Task: estimate the r²SCAN result for Cu₁₄AlSi (#38).
Answer: spectral width of the hyperbolic regime 0.00 eV and mean imaginary dielectric constant ε₂ due to interband transitions at wavelengths of 800 to 2500 nm 40

Task: estimate the r²SCAN result for CaSc4In5 (P4/mmm).
Answer: spectral width of the hyperbolic regime 0.00 eV and mean imaginary dielectric constant ε₂ due to interband transitions at wavelengths of 800 to 2500 nm 35

Q: What does r²SCAN give for SrNi3In2 (P6/mmm)?
A: The spectral width of the hyperbolic regime is 0.00 eV and the mean imaginary dielectric constant ε₂ due to interband transitions at wavelengths of 800 to 2500 nm is 37.

Task: estimate the r²SCAN result for Zr₃CSbN (#164).
Answer: spectral width of the hyperbolic regime 0.00 eV and mean imaginary dielectric constant ε₂ due to interband transitions at wavelengths of 800 to 2500 nm 42

Task: estimate the r²SCAN result for Tm2Zn17 (R-3m).
Answer: spectral width of the hyperbolic regime 0.00 eV and mean imaginary dielectric constant ε₂ due to interband transitions at wavelengths of 800 to 2500 nm 51

Task: estimate the r²SCAN result for Sr₂Pt₃GaSn₄ (#115).
Answer: spectral width of the hyperbolic regime 0.00 eV and mean imaginary dielectric constant ε₂ due to interband transitions at wavelengths of 800 to 2500 nm 32

Q: What does r²SCAN give for copper germanide (#44)?
A: The spectral width of the hyperbolic regime is 0.00 eV and the mean imaginary dielectric constant ε₂ due to interband transitions at wavelengths of 800 to 2500 nm is 33.

Q: What does r²SCAN give for Sc₃Mg₂Ru (#123)?
A: The spectral width of the hyperbolic regime is 0.00 eV and the mean imaginary dielectric constant ε₂ due to interband transitions at wavelengths of 800 to 2500 nm is 36.